First-principles data

one B atom on suspended single-layer hexagonal BN containing a one-ring (six-atom) vacancy with 6 edge atoms each passivated by a single H, where the atom lands by HSE06-D3(BJ) on r2SCAN+rVV10 geometries -> net magnetic moment 1 μ_B, calculated Γ–Γ electronic gap with 72 membrane atoms per supercell 2.78 eV